formula; system; theory; total aluminum spin population [electrons]; total lithium spin population [electrons]; total nitrogen spin population [electrons]; total zinc spin population [electrons]
2H-aluminum nitride; lithium-on-aluminum substitution neighboring a zinc-on-aluminum substitution (Li_Al–Zn_Al), q = 0, S = 3/2, approximate Cs symmetry; r2SCAN on HSE06 geometries; 0.00; 0.10; 2.85; 0.05